(001) germanium antimonide surface (Fm3̄m), d_slab = 5.7 Å by MS2 → WF 4.62 eV
ordered TiSnS₂Te₁.₅Se₀.₅, sheet by PW91 (remark: doubtful) → WF 5.56 eV
MgBi, (11-20) film, approx. thickness 9 Å, Cd instead of the outermost Mg by DFT-PBE → WF 3.81 eV
Cu3Sn (P63/mmc), (0001) surface, 4.2 Å film by r2SCAN+SOC (remark: doubtful: the k-mesh, or the interpolation on it, may be too coarse) → WF 4.48 eV